Task: estimate the GGA-PBEsol result for a single Ir adatom on Cu(110) (remark: the same calculation in r2SCAN+rVV10 missed its lab check on barriers; the adatom is metastable, as it's lower once it enters or rearranges the surface).
Answer: lowest hopping diffusion barrier 0.537 eV, activation energy for surface diffusion by hopping, second-lowest-barrier direction 2.604 eV and exchange-mechanism migration barrier of the adatom at the surface 0.277 eV

Q: What does RPBE give for a single Ru adatom on one layer of pseudomorphic Pd on W(110) (remark: not checked against measurements; the added element's arrangement is assumed)?
A: The lowest hopping diffusion barrier is 0.364 eV.

Q: What does GGA-PBEsol give for a single Cu adatom on Ru(0001) with a quarter monolayer of O (remark: not checked against measurements; the added element's arrangement is assumed)?
A: The lowest hopping diffusion barrier is 0.264 eV.

Q: What does RPBE give for a single Nb adatom on a monolayer of Nb adopting the in-plane lattice of Mo(110) (remark: not checked against measurements; the added element's arrangement is assumed)?
A: The lowest hopping diffusion barrier is 0.260 eV.

Task: estimate the RPBE result for a single Mo adatom on Ta(110) with Co in a quarter of its top layer (remark: not checked against measurements; the adatom is metastable, as it's lower once it enters or rearranges the surface; the slab's magnetism may be an artefact; the added element's arrangement is assumed).
Answer: lowest hopping diffusion barrier 1.644 eV and exchange-mechanism migration barrier of the adatom at the surface 0.283 eV

Task: estimate the GGA-PBEsol result for an isolated Rh adatom on Rh(111) with 0.25 ML of Si substituted into the surface layer (remark: not checked against measurements; the added element's arrangement is assumed).
Answer: lowest hopping diffusion barrier 1.141 eV and exchange-mechanism migration barrier of the adatom at the surface 1.129 eV

Task: estimate the RPBE result for a single Mo adatom on Pd-substituted Co(0001) (Pd in 1/4 of the top layer) (remark: not checked against measurements; functionals disagree on its spin; the added element's arrangement is assumed).
Answer: lowest hopping diffusion barrier 0.889 eV and exchange-mechanism migration barrier of the adatom at the surface 1.388 eV

Q: What does r2SCAN+rVV10 give for a lone magnesium adatom on Mg(0001) (remark: this method missed its lab check on barriers)?
A: The lowest hopping diffusion barrier is 0.021 eV.